Rh2NaGeAs (I4mm, no. 107) | r2SCAN | EFG V_zz (Na): -0.65 ×10²¹ V/m² | asymmetry parameter of the electric field gradient at Na: 0.00 | absolute value of the nuclear quadrupole coupling constant of sodium: 1.64 MHz | highest zero-field quadrupole resonance frequency of the Na nuclei: 0.820 MHz | EFG V_zz (Rh): -0.66 ×10²¹ V/m² | asymmetry parameter of the electric field gradient at Rh: 0.52
CsRaVSe4 (P21/m) | r²SCAN+rVV10 | EFG V_zz (V): -1.49 ×10²¹ V/m² | asymmetry parameter of the electric field gradient at V: 0.69 | absolute value of the nuclear quadrupole coupling constant of vanadium: 1.87 MHz | highest zero-field quadrupole resonance frequency of the V nuclei: 0.380 MHz
Cu2Ca (C2/m, no. 12) | r2SCAN | EFG V_zz (Ca): -2.14 ×10²¹ V/m² | asymmetry parameter of the electric field gradient at Ca: 0.71 | absolute value of the nuclear quadrupole coupling constant of calcium: 2.11 MHz | highest zero-field quadrupole resonance frequency of the Ca nuclei: 0.428 MHz
SrLi2I4 (C2/m, no. 12) | r²SCAN+rVV10 | EFG V_zz (Li): -0.037 ×10²¹ V/m² | asymmetry parameter of the electric field gradient at Li: 0.94 | absolute value of the nuclear quadrupole coupling constant of lithium: 0.036 MHz | highest zero-field quadrupole resonance frequency of the Li nuclei: 0.020 MHz | EFG V_zz (Sr): 1.92 ×10²¹ V/m² | asymmetry parameter of the electric field gradient at Sr: 0.49
GaPt5Mn (P4/mmm, no. 123) | r2SCAN | EFG V_zz (Mn): -0.52 ×10²¹ V/m² | asymmetry parameter of the electric field gradient at Mn: 0.00 | absolute value of the nuclear quadrupole coupling constant of manganese: 4.16 MHz | highest zero-field quadrupole resonance frequency of the Mn nuclei: 1.25 MHz | EFG V_zz (Ga): -1.07 ×10²¹ V/m² | asymmetry parameter of the electric field gradient at Ga: 0.00
InPd8P2 (C2/m, no. 12) | r2SCAN | EFG V_zz (In): 3.56 ×10²¹ V/m² | asymmetry parameter of the electric field gradient at In: 0.79 | absolute value of the nuclear quadrupole coupling constant of indium: 66.4 MHz | highest zero-field quadrupole resonance frequency of the In nuclei: 10.5 MHz | EFG V_zz (P): -1.81 ×10²¹ V/m² | asymmetry parameter of the electric field gradient at P: 0.46
GeF2 (Pnma, no. 62) | r²SCAN+rVV10 | EFG V_zz (Ge): -19.4 ×10²¹ V/m² | asymmetry parameter of the electric field gradient at Ge: 0.31 | absolute value of the nuclear quadrupole coupling constant of germanium: 91.8 MHz | highest zero-field quadrupole resonance frequency of the Ge nuclei: 15.2 MHz
Zn2CuY2 (Immm, no. 71) | r2SCAN | EFG V_zz (Zn): -2.32 ×10²¹ V/m² | asymmetry parameter of the electric field gradient at Zn: 0.67 | absolute value of the nuclear quadrupole coupling constant of zinc: 6.83 MHz | highest zero-field quadrupole resonance frequency of the Zn nuclei: 1.91 MHz
Sm4Si2O7Se3 (I4_1/amd, no. 141) | r2SCAN | EFG V_zz (Si): -2.78 ×10²¹ V/m² | asymmetry parameter of the electric field gradient at Si: 0.95
Zn3PdY3Si2 (P-62m, no. 189) | r2SCAN | EFG V_zz (Y): -2.58 ×10²¹ V/m² | asymmetry parameter of the electric field gradient at Y: 0.38 | EFG V_zz (Pd): 0.96 ×10²¹ V/m² | asymmetry parameter of the electric field gradient at Pd: 0.00 | absolute value of the nuclear quadrupole coupling constant of palladium: 15.3 MHz | highest zero-field quadrupole resonance frequency of the Pd nuclei: 4.58 MHz
InAu10Ba (Pmmm, no. 47) | r2SCAN | EFG V_zz (Ba): 7.31 ×10²¹ V/m² | asymmetry parameter of the electric field gradient at Ba: 0.69 | absolute value of the nuclear quadrupole coupling constant of barium: 41.7 MHz | highest zero-field quadrupole resonance frequency of the Ba nuclei: 22.4 MHz | EFG V_zz (In): 16.5 ×10²¹ V/m² | asymmetry parameter of the electric field gradient at In: 0.56
Cu2Ba2AsP (P-6m2, no. 187) | r2SCAN | EFG V_zz (Ba): -8.45 ×10²¹ V/m² | asymmetry parameter of the electric field gradient at Ba: 0.00 | absolute value of the nuclear quadrupole coupling constant of barium: 48.2 MHz | highest zero-field quadrupole resonance frequency of the Ba nuclei: 24.1 MHz | EFG V_zz (As): -5.88 ×10²¹ V/m² | asymmetry parameter of the electric field gradient at As: 0.00